Calculated properties

According to transition-state theory on rev-vdW-DF2//r²SCAN+rVV10, the ligand transfer F* + SOCl2 → Cl* + SOFCl, which hands Cl to a top Li atom (originally bonded to 5 F) on LiF surface with (100) orientation (periodic surface cell, 1.18 nm² in area) (remark: r2SCAN+rVV10 missed its lab check on barriers; a lower path may exist) has a log10 r (r in s⁻¹ per free site) from the gas phase at 1 Torr, 150 °C of -10.1, a log10 r (r in s⁻¹ per free site) from the gas phase at 1 Torr, 250 °C of -8.1, a log10 r (r in s⁻¹ per free site) from the gas phase at 1 Torr, 350 °C of -6.7, a log10 of the rate constant (s⁻¹) from the adsorbed state at 150 °C of -1.5, a log10 of the rate constant (s⁻¹) from the adsorbed state at 250 °C of 1.1 and a log10 of the rate constant (s⁻¹) from the adsorbed state at 350 °C of 2.8.
At the PBEsol on HSE06 geometries level, a complex of Mg incorporated on the Hf sublattice and Sr incorporated on the Hf sublattice in HZO (No. 7) (polar orthorhombic phase, Hf and Zr in alternate (001) planes, charge -1, spin 1/2, about C1 symmetry, nucleus: Zr with 7 O at 2.04 to 2.50 Å, 3.46 Å from the atom with the most spin) (remark: this charge is never the stable one) shows a quadrupole interaction constant eQV_zz/h for zirconium-91 of -62.8 MHz and a Voronoi atomic spin population ρ of -0.002 electrons.
At the r²SCAN level, the P21/c monoclinic phase of HfO2 with Ho dopants at 12.5% of cation sites and charge-neutralizing O vacancies at 3.12% of sites (relaxed lattice parameters and positions (zero stress), one Hf28Ho4O62 SQS, no configurational averaging) shows a mean strain-clamped static permittivity, electronic plus ionic of 17.5, a lowest eigenvalue of the clamped static dielectric tensor of 15.1, an intermediate principal clamped static permittivity ε^S of 17.9 and a maximum principal static dielectric constant, strain-clamped of 19.5.
At the r²SCAN on r²SCAN+rVV10 geometries level, a Cl atom (bonded to Ir of the surface; one of 3 alike) of reacted SnCl4 (split into ClSn (on Ir) and 3 × Cl (on Ir)) on O-covered Ir(111) (0.25 ML, fcc sites, 2×2) (coverage 0.98 × 10¹⁴ cm⁻²) (remark: other products may be lower) shows a ground-state Bader charge of Cl of -0.44 e, a Q_Bader of Cl (final state, incl. core-hole charge) of 0.03 e and an adsorbate Bader electron gain in the core-hole state (overstates charge transfer) of 0.68.